Simulation summary

With dielectric-dependent PBE0, we obtain for amorphous Mg0.8Ba0.2O1 on Ge (remark: a learned potential made the glass; this method failed its lab check) a theoretical insulator bandgap E_g of 5.392 eV.

Calculations on a-Ba2Sc2O5 deposited on GaN with dielectric-dependent PBE0 (remark: a learned potential made the glass) yield a theoretical insulator bandgap E_g of 4.738 eV.

With dielectric-dependent PBE0, we obtain for a-Si0.7Ba0.3O1.03N0.44 deposited on 1L-MoSe2 (remark: a learned potential made the glass; this method failed its lab check) a theoretical insulator bandgap E_g of 5.515 eV.

Calculations on amorphous Si0.8Ge0.2O2 on GaN with dielectric-dependent PBE0 (remark: a learned potential made the glass) yield a theoretical insulator bandgap E_g of 8.889 eV.

With dielectric-dependent PBE0, we obtain for a-Al0.9Hf0.1O1.55 deposited on 1L-MoTe2 (remark: a learned potential made the glass; this method failed its lab check) a theoretical insulator bandgap E_g of 7.107 eV.

Calculations on amorphous SiTiO4 on monolayer WS2 with dielectric-dependent PBE0 (remark: a learned potential made the glass; this method failed its lab check) yield a theoretical insulator bandgap E_g of 6.580 eV.

Calculations on a-Mg0.6P0.4O1.6 deposited on GaN with dielectric-dependent PBE0 (remark: a learned potential made the glass) yield a theoretical insulator bandgap E_g of 8.401 eV.

Calculations on amorphous Dy1O0.91N0.39 on 4H-SiC with dielectric-dependent PBE0 (remark: a learned potential made the glass; 4f levels left out) yield a theoretical insulator bandgap E_g of 3.223 eV.

Calculations on a-Ti0.9Sc0.1O1.95 deposited on 1L-WSe2 with dielectric-dependent PBE0 (remark: a learned potential made the glass; this method failed its lab check) yield a theoretical insulator bandgap E_g of 4.766 eV.

With dielectric-dependent PBE0, we obtain for a-Zr0.8Mg0.2O1.8 deposited on GaN (remark: a learned potential made the glass) a theoretical insulator bandgap E_g of 5.876 eV.

Calculations on a-Sc0.6Ti0.4O1.24N0.31 deposited on GaN with dielectric-dependent PBE0 (remark: a learned potential made the glass) yield a theoretical insulator bandgap E_g of 4.018 eV.

Calculations on amorphous Ta0.9Al0.1O2.4 on GaN with dielectric-dependent PBE0 (remark: a learned potential made the glass) yield a theoretical insulator bandgap E_g of 5.748 eV.

Calculations on a-Ga0.8Ti0.2O1.6 deposited on 4H-SiC with dielectric-dependent PBE0 (remark: a learned potential made the glass) yield a theoretical insulator bandgap E_g of 5.013 eV.

With dielectric-dependent PBE0, we obtain for a-LuO1.29N0.14 deposited on 1L-MoS2 (remark: a learned potential made the glass; this method failed its lab check) a theoretical insulator bandgap E_g of 4.170 eV.

Calculations on a-Al0.7Er0.3O1.5 deposited on GaAs with dielectric-dependent PBE0 (remark: a learned potential made the glass; this method failed its lab check; 4f levels left out) yield a theoretical insulator bandgap E_g of 6.624 eV.

With dielectric-dependent PBE0, we obtain for a-Mg0.9Ca0.1O deposited on 4H-SiC (remark: a learned potential made the glass) a theoretical insulator bandgap E_g of 5.671 eV.